DFT results

cubic MnTe in Fm3̄m
functional: TM
remark: not the ground state
density of states within about 0.4 eV of the Fermi energy: 0.626 states/eV per atom
electron spin polarization in an energy window around E_F: -26.17 %
highest spin magnetic moment among all atomic sites: 4.156 μB
experimental value: MnTe (NiAs type, P63/mmc): ordered moment 5 μB (for Mn)